First-principles data

compound, symmetry, functional, result
TiVFe, Amm2, DFT-r2SCAN, ΔEf -0.1 eV/atom
BaFeCr2O8, C2/m, DFT-HSE06, calculated electronic band gap 1.0 eV